Computed values

formula	case	theory	remark	net Rh growth per cycle (100 °C) [atoms/nm²]
thermal ALD of Rh on Rh(100) from [RhCl(PF3)2]2, then Si2H6	doses: 10 Pa for 2 s then 100 Pa for 10 s, with 5 s purges	a mean-field microkinetic model on optB88-vdW//rev-vdW-DF2 (worse than guessing on published processes)	this model missed its lab check; some by-products' volatility is assumed; self-limited growth, with solid RhSi favoured	27